First-principles data

formula; space group; functional; softest optical mode frequency at q = 0 (negative if unstable) [cm⁻¹]
V6Mn4CoPd; No. 139; DFT-PBEsol; 80.76